Q: What does LDA (VWN) give for the (110) surface of SrCd in Pm-3m (16.9 Å film)?
A: The density of states within about 0.2 eV of the Fermi level is 0.878 states/eV per atom.

Q: What does DFT-PBE give for the (100) surface of Re2SiGe in #4 (9.7-Å-thick slab)?
A: The density of states within about 0.2 eV of the Fermi level is 0.705 states/eV per atom.

Task: estimate the DFT-PBEsol result for the (010) surface of orthorhombic TiNiSi in #62 (5.4-Å-thick slab).
Answer: density of states within about 0.2 eV of the Fermi level 1.306 states/eV per atom

Task: estimate the DFT-PBE result for the (100) surface of CaPd2Ge2 in #139 (4.4-Å-thick slab).
Answer: density of states within about 0.2 eV of the Fermi level 0.735 states/eV per atom